DFT results

At the PBEsol level, AlBN2 (P-4m2) (shear strain of +1.2% between the [100] and [001] directions) shows a computed band gap Eg of 2.92 eV.